DFT results

- AuIn2 (Fm-3m), r2SCAN structure: HSE06 + Boltzmann transport with a constant relaxation time (remark: the same calculation in r2SCAN missed its lab check on Hall coefficients for a constant mean free path) normal Hall coefficient at 295 K (low field, negative for n-type conduction) 1.06 ×10⁻¹⁰ m³/C
- Ta2V3Si (P63/mmc), r2SCAN structure: LAK + Boltzmann transport with a constant mean free path (remark: the same calculation in r2SCAN missed its lab check) normal Hall coefficient at 295 K (low field along a, negative for n-type conduction) 3.70 ×10⁻¹⁰ m³/C, ordinary Hall resistivity per unit field ρH/B at 295 K for weak B along c (negative for electron-like conduction) -3.44 ×10⁻¹⁰ m³/C, ordinary RH at 295 K (low-field limit, directional average, negative if electron-like) 1.32 ×10⁻¹⁰ m³/C
- orthorhombic Sc4NCl6 (Pbam), r2SCAN-relaxed structure, c < a < b: HSE06 + Boltzmann transport with a constant relaxation time (remark: the same calculation in r2SCAN missed its lab check on Hall coefficients for a constant mean free path; so anisotropic that a polycrystal's value can lie far from the mean; numerically unsure, as it hardly conducts in one direction) normal Hall coefficient at 295 K (low field along a, negative for n-type conduction) -30.2 ×10⁻¹⁰ m³/C, ordinary low-field Hall coefficient RH for B ∥ b at 295 K (negative for electrons) -30.2 ×10⁻¹⁰ m³/C, ordinary Hall resistivity per unit field ρH/B at 295 K for weak B along c (negative for electron-like conduction) 92.6 ×10⁻¹⁰ m³/C, ordinary RH at 295 K (low-field limit, directional average, negative if electron-like) 10.7 ×10⁻¹⁰ m³/C
- hexagonal SnNb3S6 (P6_322), r2SCAN-relaxed structure: PBEsol + Boltzmann transport with a constant relaxation time (remark: the same calculation in r2SCAN missed its lab check on Hall coefficients for a constant mean free path; so anisotropic that a polycrystal's value can lie far from the mean) normal Hall coefficient at 295 K (low field along a, negative for n-type conduction) 4.72 ×10⁻¹⁰ m³/C, ordinary Hall resistivity per unit field ρH/B at 295 K for weak B along c (negative for electron-like conduction) 14.2 ×10⁻¹⁰ m³/C, ordinary RH at 295 K (low-field limit, directional average, negative if electron-like) 7.89 ×10⁻¹⁰ m³/C